Simulation summary

Formula & Space group & System & Method & Remark & Result & observed \\
\hline
CsLaS$_{2}$ & R-3m, no. 166 & - & hybrid DFT (HSE06) & - & calculated energy gap 3.35 eV & - \\
alpha-scandium oxyhydroxide & Pnma, no. 62 & - & r²SCAN's bands fitted to HSE06's (with spin-orbit coupling) & - & energy gap E$_{g}$ of the band structure used, at the HSE06+SOC level 6.54 eV & - \\
KIr$_{2}$Sb$_{2}$ & I4/mmm, no. 139 & - & r²SCAN+rVV10 & - & shear modulus of elasticity 29 GPa; Young modulus 74 GPa & - \\
Sc5Mg4 & I4/mmm & - & DFT (r2SCAN) & the magnetic order is undecided & maximum atomic magnetic moment μ$_{max}$ 0.61 μ_B; magnetization 0.00 T; absolute DOS spin polarization at E$_{F}$ 0.00 %; FM stabilisation energy against the most favourable competing order -1 meV per magnetic atom & - \\
BaGaAlO$_{4}$ & C2, no. 5 & - & DFT (r2SCAN) & - & shear modulus of elasticity 39 GPa; Young modulus 100 GPa & - \\
SnGeO4 & P3121 & - & DFT (r2SCAN) & - & density 4.69 g/cm³; decomposition energy (negative if stable) 226 meV atom⁻¹; cohesion energy 4.70 eV atom⁻¹ & - \\
mullite-type Bi$_{2}$Ga$_{4}$O$_{9}$ & - & - & DFT (r2SCAN) & - & density 7.14 g/cm³; decomposition energy (negative if stable) -21 meV atom⁻¹; cohesion energy 4.61 eV atom⁻¹ & - \\
SrIr$_{2}$P$_{2}$ & P3$_{2}$21, no. 154 & - & r²SCAN+rVV10 & - & calculated energy gap 0.40 eV & - \\
PrIrSb & Pnma, no. 62 & - & DFT (r2SCAN) & 4f moments left out & magnetic moment 0.00 Bohr magnetons per atom & - \\
ScPdZn & Pnma, no. 62 & - & r²SCAN, at 300 K with vibrations & - & V(300 K) from r2SCAN with phonon contributions 17.26 Å³ per atom & - \\
Pm$_{2}$AgHg & Fm-3m, no. 225 & - & r²SCAN+rVV10 & - & E$_{form}$ -0.44 eV atom⁻¹ & - \\
Al$_{4}$AsP$_{3}$ & P-43m, no. 215 & (110)-oriented surface & DFT (r2SCAN) & - & specific surface energy 0.99 J m⁻² & - \\
Ca$_{8}$MnFe$_{2}$N$_{8}$ & C2/m, no. 12 & - & DFT (r2SCAN) & - & E$_{form}$ -0.93 eV atom⁻¹ & - \\
orthorhombic ZnGeN2 & Pna21 & - & DFT (r2SCAN) & - & electronic contribution to the dielectric constant from r2SCAN 5.49 & - \\
zinc indium selenide & I-4, no. 82 & - & hybrid DFT (HSE06) & - & calculated direct band gap 1.94 eV & smallest direct gap 1.82 eV (thiogallate, 300 K, optical) \\
LaV$_{3}$O$_{9}$ & P2$_{1}$/m, no. 11 & - & the Bethe-Salpeter equation for an X-ray absorption spectrum (on r²SCAN's bands) & at one of O's 6 sites & BSE absorption cross-section at the first O K-edge peak 1.96 Mb & - \\
Rb$_{2}$AgScF$_{6}$ & Fm-3m, no. 225 & gap: HSE06, wavelength: 193, thickness: 500 & r²SCAN with independent particles and HSE06's gap, where absorption reaches 1 per μm & by direct transitions alone, 0.96 eV above the indirect gap & photon energy at which the absorption coefficient reaches 1 μm⁻¹ 6.18 eV & - \\
KSbO3 & R-3 & - & rev-vdW-DF2 & - & magnetic moment 0.00 Bohr magnetons per atom & - \\
aluminum selenide & Cc, no. 9 & - & hybrid DFT (HSE06) & - & calculated direct band gap 2.93 eV; density 3.80 g/cm³; decomposition energy (negative if stable) 16 meV atom⁻¹ & band gap 3.1 eV (α, monoclinic), density 3.91 g/cm³ (monoclinic) \\
ScGa(BO$_{3}$)$_{2}$ & R-3, no. 148 & - & DFT (r2SCAN) & - & E$_{form}$ -2.81 eV atom⁻¹ & - \\
LaPr$_{3}$PdCu$_{3}$ & Pmm2, no. 25 & - & DFT (r2SCAN) & - & V/N 24.6 Å³ per atom & - \\
YPdGa & Pnma & - & DFT (r2SCAN) & - & V/N 19.6 Å³ per atom & - \\
Na2ZnSiTe4 & I-42m & temperature: 900, bands: hse06, doping: 19 & Boltzmann transport with scattering in proportion to the density of states (r²SCAN's bands fitted to HSE06's, with spin-orbit coupling) & - & thermopower at n = 10¹⁹ cm⁻³ and T = 900 K with a scattering rate proportional to the density of states -228 μV/K; Seebeck coefficient at 900 K and a hole concentration of 10¹⁹ cm⁻³ (scattering rate proportional to the DOS) 422 μV/K & - \\
CdIn4P4S & R3m & - & HSE06 with spin-orbit coupling where it matters, over all directions & - & effective mass of electrons 0.11 m₀ & - \\
CaTiN$_{2}$ & R-3m, no. 166 & - & DFT (r2SCAN) & - & density 4.18 g/cm³; cohesion energy 5.69 eV atom⁻¹ & - \\
Cu$_{2}$CdSiS$_{4}$ & Pmn2$_{1}$, no. 31 & - & DFT (r2SCAN) & - & shear modulus of elasticity 31 GPa; Young modulus 83 GPa & - \\
CaCoIO6 & P312 & - & DFT (r2SCAN) & - & largest eigenvalue of κ$_{lat}$ (r2SCAN, phonon BTE, T = 300 K) 18.34 W/(m·K) & - \\
tistarite (titanium(III) oxide) & - & wavelength: 1000, thickness: 10 & DFT (r2SCAN) & - & total solar absorptance of a smooth, flat surface 48 %; light transmittance τ$_{v}$ of a layer of thickness 10 nm under daylight illumination 53 %; width of the spectral range with hyperbolic behavior 0.49 eV; reflectance difference between polarizations at 1000 nm 3 points & - \\
Ti$_{4}$Ni$_{3}$ & R-3, no. 148 & - & DFT (r2SCAN) & - & shear modulus of elasticity 36 GPa; Young modulus 100 GPa & - \\
Li2Cu3 & I4/mmm & (101) surface & DFT (r2SCAN) & - & specific surface energy 1.02 J m⁻² & - \\
CdZn$_{3}$Se$_{4}$ & P-43m, no. 215 & - & HSEsol & - & static dielectric constant 9.1 & - \\
Ba3Sc2O6 & I4/mmm & - & hybrid DFT (HSE06) & - & V/N 16.7 Å³ per atom & - \\